Calculated properties

optB88-vdW//rev-vdW-DF2 predicts that the CH₃C(C)CCH₃/Ru(0001) adsorption system (remark: the same calculation in rev-vdW-DF2 missed its lab check) has a formation energy ΔEf with respect to gaseous CH₄ and H₂ of 3.55 eV.
r2SCAN+rVV10//rev-vdW-DF2 predicts that CCCCO adsorbed on Mo(110) (remark: the same calculation in rev-vdW-DF2 missed its lab check) has a ΔE_form with CH₄, H₂O and H₂ gases as the energy reference of 4.99 eV.
DFT-r2SCAN predicts that N on O's site in amorphous InGaZnO4 of low density (4.75 g/cm³) (at an O site originally bonded to Ga at 1.86 Å, Zn at 1.96 Å, Zn at 2.00 Å, Zn at 2.07 Å, Fermi level at the conduction band minimum, against ½N2 and ½O2) (remark: a learned potential made the glass; not checked against measurements, and a related check on crystals missed; one site in one model) has a formation energy in charge state -1 of 4.11 eV.